Calculated properties

[r²SCAN+rVV10] HfF4 on a-SiO2 with 2.1 Me3SiO and 2.1 OH per nm², intact molecule, surface coverage 0.69 nm^-2 (remark: not checked against measurements; distant slab atoms move, so it may depend on the cell's size; one small patch, and a learned potential made the glass; the surface is metastable, as it has a lower form): adsorption energy E_ads (negative = exothermic) = -1.49 eV
[DFT-r2SCAN] columbium [Im-3m], free-standing (111) nanofilm (thickness 0.67 nm), 7-layer slab (remark: this method missed its lab check on elements' work functions; magnetic here, unlike the bulk, perhaps spuriously): workfunction ϕ = 3.62 eV
[LC-ωPBE-D3(BJ)/SMD//B3LYP-D4] H3PO4-induced splitting of Si(GeH3)(OH)2-GeH3 (SiGe model cluster) at its Si–Ge bond under aqueous conditions, 3 additional explicit H₂O, etchant at 1 mol L⁻¹, associative reaction path (remark: this method missed its lab check; the change with temperature is unreliable; ωB97M-V's barriers for Ge and SiGe are far above those from measured etch rates): log10 of the pseudo-first-order Eyring rate constant per bond in s⁻¹ at 80 °C and 1 mol/L etchant = -3.0, log10 of the pseudo-first-order Eyring rate constant per bond in s⁻¹ at 160 °C and 1 mol/L etchant = -2.2
[HSE06 ΔSCF on r²SCAN geometries] amorphous gallium zinc oxide with an atomic Ga:Zn ratio of 1:2, nearest metal to an H on metal at interstitial H (charge -1) (remark: not checked against measurements; a learned potential made the glass; some sites include a lasting rearrangement of the glass; most sites probably have a lower form): Zn 2p binding energy shift scatter (1σ, 6 sites where the selected atom is Zn) = 0.36 eV
[r²SCAN + transition-state theory] V_O filled by two H in amorphous Ga-Zn-O, Ga:Zn = 5:1, site-averaged (remark: a learned potential made the glass; not checked against measurements): log10 of the rate per second for two H on metal sites converting to one H on metal and a hydroxyl, lowest-barrier path, charge 0, at 100 °C = -4.9, log10 of the rate per second for two H on metal sites converting to one H on metal and a hydroxyl, lowest-barrier path, charge 0, at 250 °C = 0.3, log10 of the rate per second for two H on metal sites converting to one H on metal and a hydroxyl, lowest-barrier path, charge 0, at 400 °C = 3.2
[RPBE on rescaled r²SCAN geometries] scandium trialuminide [Pm-3m], unsupported Ø 2.16 nm nanowire with [100] axial orientation, made, wire stoichiometry Al66Sc22, 88 atoms in the 1D unit cell (remark: this method missed its lab check on elements' work functions): workfunction ϕ = 3.79 eV
[RPBE on rescaled rev-vdW-DF2 geometries] penetration of atomic fluorine into the silicon-terminated (111) surface of C54-phase TiSi2, axes a < b < c, the most weakly bound atom of an adsorbed layer of 10.3 F atoms/nm² (7 per cell), with the others left on the surface, from its most stable site up to 2.15 Å deep to that 2.15 to 4.3 Å deep (remark: not checked against measurements; the clean surface is partly reconstructed; the layer reconstructs the surface, and other reconstructions may be lower; the saddle leads to a state with a displaced host atom): zero-point-exclusive overall barrier height = 0.33 eV
[HSE06+rVV10 on r²SCAN+rVV10 geometries] one Ca atom on substrate-free monolayer 1H-WS2 with one vacant W site, adatom binding site, substrate supercell of 80 atoms: HOMO energy relative to the vacuum level on the atom's side = -4.76 eV, E_LUMO vs. vacuum level on the side with the atom = -3.99 eV
[DFT (LDA)] single-layer NbOCl2 with the NbOI2-type structure, at +2% strain along the metal-oxygen chain axis with the other axis held, relaxed from a polar start (remark: the same calculation in r2SCAN+rVV10 missed its lab check): polar displacement of the metals along the metal-oxygen chain axis = 0.139 Å
[scalar-relativistic r²SCAN] neutral H atom interacting with a neutral Se atom in vacuum, energies in the center-of-mass system, classical scattering by the repulsive branch of the lowest state identified (remark: not checked against measurements): σMT(E = 100 eV) = 0.907 Å², σMT(E = 300 eV) = 0.393 Å², σMT(E = 1000 eV) = 0.138 Å², σMT(E = 3000 eV) = 0.0438 Å²
[ωB97M-V//ωB97X-D3(BJ)] gaseous Al(vinyl)Cl2, name: dichloro(vinyl)aluminium (remark: not checked against measurements): vertical ionisation energy (VIE) = 10.72 eV, IP_ad = 9.79 eV, adiabatic electron affinity (AEA) = 0.75 eV, negative-ion vertical detachment energy = 1.84 eV
[DD-PBE0 on r²SCAN geometries] amorphous Al2SiO5 with one added Ru atom, net charge 0, mean of per-cell minimum-energy sites (remark: not checked against measurements; a learned potential made the glass): incorporation energy relative to an isolated Ru atom = -1.64 eV
[DFT-r2SCAN] amorphous indium gallium oxide with an atomic In:Ga ratio of 1:1, O atom (bonded to 1 In and 2 Ga; 2.58 Å from the defect) at interstitial H (charge -1; as a hydroxyl; nearest metals Ga at 2.5 Å, In at 2.6 Å, Ga at 2.8 Å, In at 3.2 Å and In at 3.3 Å) (remark: such values missed their lab check; a learned potential made the glass; metals trap two of the electrons, and in HSE06 such forms are almost never as stable as charge +1): ¹⁷O quadrupole coupling constant (C_Q) = 6.12 MHz, quadrupole asymmetry parameter η = 0.46
[optB88-vdW//rev-vdW-DF2] reaction of adsorbed RhCl with adsorbed H to give adsorbed Rh and adsorbed HCl on Al/Rh-terminated RhAl(110) (remark: the same calculation in rev-vdW-DF2 missed its lab check): energy barrier measured from the isolated adsorbed reactants = 1.43 eV
[rev-vdW-DF2 with HSE06 band edges] 4H-carborundum, Gd-on-Si substitution, at the 2a Wyckoff position, CN = 4 (C), d_avg = 1.88 Å, Δμi = 0 for all exchanged species, referenced to the pure elements (remark: not converged with the cell's size; the guest's 4f shell is frozen; not checked against measurements): defect formation energy E^f for a mid-gap Fermi level = 4.01 eV, equilibrium charge state for a mid-gap Fermi level = -1 e
[PBEsol on r²SCAN geometries] copper [Fm-3m], Cu-site Ti at the energy barrier top for 1/6[11-2] shear on (111) (remark: not checked against measurements): E_seg at the site nearest the fault plane, negative for binding = -0.039 eV
[DFT-r2SCAN] monoclinic hafnium(IV) oxide, Si–Sn complex (Si_Hf–Sn_Hf), charge 0, C1 symmetry, local vibrational mode: the 2nd highest of 3 (remark: its lab check passed, but had no case like this; may lie within the host's longitudinal optical band): harmonic vibrational frequency shift on substituting ³⁰Si for the defect's ²⁸Si = -6.0 cm⁻¹
[TASK on r²SCAN geometries] beryllium monoxide [P6_3mc], embedded four-layer slab with cubic stacking on (0001), interface pair recurring every 52 Å (remark: not checked against measurements): calculated band-gap shrinkage = 0.609 eV, valence band maximum relative to that of the perfect crystal = 0.117 eV, conduction band offset relative to the perfect crystal (positive upward) = -0.491 eV
[ωB97M(2) with measured sublimation enthalpies and rev-vdW-DF2's formation energy of the solid] reaction 3 Rh(CH2CHCH2)(CO)2(g) + 4/3 Si3H8(g) → Rh3Si4(s) + 3 CH3CHCH2(g) + 6 CO(g) + 23/6 H2(g) (remark: the same calculation in ωB97M-V missed its lab check): 298 K reaction enthalpy = -5.54 eV
[harmonic transition-state theory on r²SCAN+rVV10//rev-vdW-DF2] the reaction Ru(acac)3* + O* → Ru(CH3C(O)CHC(CH2)O)(acac)2* + OH* on Ru(0001), acac: acetylacetonate (remark: the same calculation in rev-vdW-DF2 missed its lab check on barriers; an adsorbed state has a lower form, perhaps behind a barrier; the barrier may be too low, as DFT didn't follow the whole path): 200 °C forward rate constant per site at unit coverages, log10(k/s⁻¹) = 1.0, 300 °C forward rate constant per site at unit coverages, log10(k/s⁻¹) = 3.0, 400 °C forward rate constant per site at unit coverages, log10(k/s⁻¹) = 4.5
[DFT-HSE06] V_O–H complex near the a-Al2O3/a-InGa3Zn2O8 interface, depth in a-Al2O3 = 0.7 Å, relative to interface 1 (remark: one site in one model; one charge is only metastable; the passivant doesn't stay bonded at the defect; includes a wider rearrangement of the stack; this method missed its lab check): (+3/+1) charge transition level above the VBM of amorphous InGa3Zn2O8 = 3.21 eV
[DFT-HSE06] an O vacancy with added 2 H near the interface of amorphous SiO2 on amorphous InGaZnO4, 2.2 Å into the amorphous InGaZnO4 from interface 1 (remark: one site in one model; one charge is only metastable; the passivant doesn't stay bonded at the defect; includes a wider rearrangement of the stack; an unsure charge correction; this method missed its lab check): (+4/+3) charge transition level above the VBM of amorphous InGaZnO4 = 4.12 eV
[LC-ωPBE-D3(BJ)/SMD//B3LYP-D4] aqueous-phase water attack that cleaves the Si-O bond of a low-k carbon-doped oxide model (the Si(CH3)2(OH)-OSi(OH)3 cluster), extra explicit H2O: 3, medium: pure water, mechanism: associative (remark: this method missed its lab check): ΔG(separated reactants → reactant complex) at 25 °C = 6.9 kJ mol⁻¹, Gibbs free energy at 25 °C of adduct intermediate Int1 referenced to the infinitely separated reactants = 121.9 kJ mol⁻¹, G_rel of intermediate 2 (adduct, 25 °C, reference: reactants at infinite separation) = 111.9 kJ mol⁻¹, G_rel of TS3 (breaking Si···O bond, 3 H transfers, zero at separated reactants, 25 °C) = 130.2 kJ mol⁻¹, Gibbs energy ΔG of the post-reactive complex relative to the reactants at infinite separation (25 °C) = 21.9 kJ mol⁻¹
[LAK on r²SCAN geometries] amorphous InGaZnO_x (In/Ga/Zn molar ratio 1/3/2), O atom (bonded to 1 Ga and 2 Zn; to 1 In, 1 Ga and 2 Zn without the defect; 1.90 Å from the defect) at an O vacancy holding one H (charge -1; as H on metal; the missing O was bonded to 2 Ga and 1 Zn; nearest metals Zn at 1.2 Å, Ga at 1.8 Å, Ga at 2.2 Å, Zn at 3.1 Å and Zn at 3.6 Å) (remark: such values missed their lab check; a learned potential made the glass; metals trap two of the electrons, and in HSE06 such forms are almost never as stable as charge +1; includes a lasting rearrangement of the glass): ¹⁷O quadrupole coupling constant (C_Q) = 4.25 MHz